Computed values

Q: What does rev-vdW-DF2 give for W2Mo2Se3Te5 (P3m1) (-4.5% biaxial strain in the (0001) plane) (remark: doubtful: the gap is so narrow that the bands may be inverted)?
A: The mean electron mass is 0.39 m_e.